Computed values

crystal  space group  system  theory  remark  result
ordered CsNa0.5Li0.5Te0.5Se0.5  I212121, No. 24  -  BEEF-vdW  -  hole effective mass mh* harmonically averaged over directions 1.021 m0
Hf3B2Bi  P63/mmc, No. 194  neutral B vacancy defect, 36-atom supercell  DFT-PBEsol  -  density of electronic states g(E) within roughly 0.4 eV on either side of the Fermi level 0.379 states/eV per atom
SrNbIr  P4/nmm, No. 129  -  DFT-r2SCAN  -  density of electronic states g(E) within roughly 0.4 eV on either side of the Fermi level 0.769 states/eV per atom
ZnWF6  R-3, No. 148  neutral W vacancy defect, 32-atom supercell  r2SCAN+SOC  -  density of electronic states g(E) within roughly 0.4 eV on either side of the Fermi level 0.457 states/eV per atom
ScPtGa  P31m, No. 157  Ga-site Hg, 1 in every 9 substituted  SevenNet-0 (machine-learned potential)  -  substitution energy 1.02 eV
SrSiO3(010) surface  Pna21, No. 33  22.5 Å slab  r2SCAN+D3(BJ)-ATM  -  EA 1.15 eV
Ca2Mg10Al3Ga  C2  -  DFT (LDA)  doubtful: it includes the strain energy of another functional's geometry  E_mix (ref. CaMg5Ga2 and CaMg5Al2, both Immm) 6.557 meV atom⁻¹
Mg5PdAg4  P4/mmm  (110) surface, 9.2 Å film  PET-MAD-S 1.6 (machine-learned potential)  -  surface energy 1.01 J m⁻²
CeIrSb  Pnma  (010) surface, 9.1 Å film  DFT-r2SCAN  -  average nearest-neighbour interatomic distance 2.708 Å; slab thickness d between the centres of the outermost atoms 7.562 Å; min. internuclear distance 2.634 Å
Ti5NbC2As2  Amm2, No. 38  -  DFT-r2SCAN  -  density of electronic states g(E) within roughly 0.4 eV on either side of the Fermi level 0.443 states/eV per atom; E_mix (ref. Nb3CAs and Ti3CAs, both Cmcm) -8.596 meV atom⁻¹
wolframite-type ScTaO4  P2/c  Lu substituting for Sc, 1 in 4  AM05  doubtful: it includes the strain energy of another functional's geometry  substitution energy -0.05 eV
Al6Ge5  R-3c, No. 167  Ge-site P (6-fold site), 1 in every 30 substituted  SOGGA  -  calculated max. energy gap near EF 0.248 eV; calculated highest occupied to lowest unoccupied eigenvalue gap 0.000 eV